First-principles data

| compound | symmetry | system | theory | result |
|---|---|---|---|---|
| Pd4Al3Si | R3 | neutral Pd vacancy (next to 5 Al, 6 Pd and 2 Si), 32-atom cell, from the pure elements | PBE | E$_f$ 2.00 eV |
| monoclinic Ag$_3$O$_4$ (silver(II,III) oxide) | P2$_1$/c, no. 14 | (0 1 0) facet, 13.8 Å thick film | PBEsol | surface energy σ 1.06 J m-2 |
| trigonal TaSnSe$_4$ | P$\bar{3}$m1, no. 164 | As incorporated on the Se sublattice (next to 3 Ta), 25% As doping | PBE+D3(BJ) | a-axis length 3.657 Å; lattice parameter c 11.80 Å; average of the 3 shortest interatomic distances from the doping site 2.603 Å; ΔV$_{atom}$/V$_{atom}$ -2.300 % |
| La2ScAlO6 | R-3 | (11-20) surface, 5.6 Å film | PBE | ⟨d$_{NN}$⟩ 1.993 Å; distance between the top and bottom atomic planes of the slab 4.817 Å; separation of the closest pair of atoms 1.844 Å |